tetragonal AgGaTe<sub>2</sub> (I-42d, tetragonal) by r2SCAN meta-GGA -> G<sub>VRH</sub> 18.12 GPa, modulus of elasticity (Hill average) 48.11 GPa, elastic stiffness c11 63.19 GPa, elastic stiffness c12 38.02 GPa, elastic stiffness c13 39.39 GPa